Hf2Ni3AuAl2 in P3m1, No. 156
functional: DFT-r2SCAN
optical reflectivity R at 450 nm: 45 %
optical reflectivity R at 550 nm: 44 %
optical reflectivity R at 633 nm: 37 %
optical reflectivity R at 650 nm: 36 %

SrNbO3 in Imma
functional: DFT-r2SCAN
optical reflectivity R at 450 nm: 4 %
optical reflectivity R at 550 nm: 14 %
optical reflectivity R at 633 nm: 74 %
optical reflectivity R at 650 nm: 77 %

Y2Ru5GeSi2 in P4/mbm, No. 127
functional: DFT-r2SCAN
optical reflectivity R at 450 nm: 46 %
optical reflectivity R at 550 nm: 44 %
optical reflectivity R at 633 nm: 45 %
optical reflectivity R at 650 nm: 45 %

TaNbNi in Fddd, No. 70
functional: DFT-r2SCAN
optical reflectivity R at 450 nm: 56 %
optical reflectivity R at 550 nm: 57 %
optical reflectivity R at 633 nm: 59 %
optical reflectivity R at 650 nm: 60 %